crystal  space group  system  method  substitution energy E$_{sub}$ [eV]
orthorhombic barium zinc oxysulfide  Cmcm  strontium-on-barium substitution, 1 in 8  PET-OMAD-S (machine-learned potential)  0.1